* tetragonal SrPt₂GaAl [I4̄m2, no. 119]: rev-vdW-DF2 formation energy -0.91 eV/atom
* YPdZn2Al [Imm2]: BEEF-vdW formation energy -0.52 eV/atom
* hexagonal TaV₂N₃ [P6₃mc, no. 186]: MACE-MPA-0 (machine-learned potential) (remark: doubtful: it relaxed to a cell whose proportions differ from the given one's by over 8%) formation energy -0.88 eV/atom
* tetragonal ordered Zn₀.₂₅Hg₀.₇₅Se [I4̄2m, no. 121]: r²SCAN+D4+SOC (remark: doubtful: it includes the strain energy of another functional's geometry) formation energy -0.40 eV/atom
* orthorhombic ordered Cs₀.₆Li₀.₄Br [Imm2, no. 44]: PBEsol formation energy -1.81 eV/atom
* orthorhombic WTi₂C₃ [Amm2, no. 38]: r2SCAN formation energy -0.21 eV/atom
* tetragonal ordered ZrCuSiAs₀.₅P₀.₅ [P4mm, no. 99]: LAK formation energy -0.65 eV/atom
* SrCaLa2Cu [P4/mmm]: r2SCAN formation energy 0.08 eV/atom
* tetragonal WOF₄ [I4, no. 79]: rVV10 formation energy -2.72 eV/atom; vs lab value: WOF4 (C2/m): formation enthalpy -1394.4 kJ/mol, or -2.4087 eV/atom (298.15 K)
* rhombohedral KGeSb [R3m, no. 160]: PET-OMat-S (machine-learned potential) formation energy -0.27 eV/atom
* HfTi2Ag2NiAl3 [Amm2]: MACE-MPA-0 (machine-learned potential) formation energy -0.28 eV/atom
* CdHg2MgSSe3 [Pm]: PBEsol formation energy -0.56 eV/atom
* orthorhombic IrPt₂Ni [Pmmm, no. 47]: PBEsol formation energy 0.03 eV/atom
* tetragonal CaNi₂As₂ [I4/mmm, no. 139]: HSE06 (remark: doubtful: it includes the strain energy of another functional's geometry) formation energy -0.73 eV/atom
* rhombohedral ordered In₀.₈Ga₀.₂P₀.₈Sb₀.₂ [R3m, no. 160]: HSE06 formation energy -0.27 eV/atom
* tetragonal Ru₂Ni [I4/mmm, no. 139]: PET-OMat-S (machine-learned potential) formation energy 0.14 eV/atom
* YNaSSe [Cmmm]: r²SCAN+SOC formation energy -1.97 eV/atom
* cubic ordered Ba₀.₅Sr₀.₅Ga₂O₄ [F4̄3m, no. 216]: r2SCAN formation energy -2.15 eV/atom
* orthorhombic Sc₅GaN₆ [Pmmm, no. 47]: HSE06 (remark: doubtful: it includes the strain energy of another functional's geometry) formation energy -1.76 eV/atom
* orthorhombic TiW₂NbSi₄ [Pmm2, no. 25]: r2SCAN formation energy -0.19 eV/atom
* tetragonal Hf₂PdAg [P4/mmm, no. 123]: HSE06 formation energy -0.26 eV/atom
* orthorhombic ordered Ga₀.₇₅Al₀.₂₅As₀.₂₅P₀.₇₅ [Pmm2, no. 25]: HSE06 (remark: doubtful: it includes the strain energy of another functional's geometry) formation energy -0.54 eV/atom
* rhombohedral GaSiP [R3m, no. 160]: PET-MAD-S 1.6 (machine-learned potential) formation energy -0.32 eV/atom
* orthorhombic W₂IrRh [Cmmm, no. 65]: r2SCAN formation energy -0.23 eV/atom
* hexagonal TaRuAl [P6̄2m, no. 189]: r2SCAN formation energy -0.50 eV/atom
* orthorhombic SrCaAuCu [Amm2, no. 38]: PBEsol formation energy -0.41 eV/atom
* orthorhombic K₂GeAs₂ [Ibam, no. 72]: MACE-MPA-0+D3(BJ) (machine-learned potential) formation energy -0.40 eV/atom
* orthorhombic ordered Sn₀.₄Si₀.₅Ge₀.₁ [Imm2, no. 44]: SevenNet-l3i5 (machine-learned potential) formation energy 0.14 eV/atom
* tetragonal Ti₃Pt₃Ge₂C [I4̄m2, no. 119]: HSE06 formation energy -0.51 eV/atom
* monoclinic H₂Ba₂SOI₂ [Cm, no. 8]: vdW-DF2 formation energy -1.78 eV/atom
* trigonal ordered Ga₀.₇₅Al₀.₂₅P₀.₅Sb₀.₅ [P3m1, no. 156]: HSE06 formation energy -0.34 eV/atom
* InGaAl2N3As [Pm]: r2SCAN formation energy -0.46 eV/atom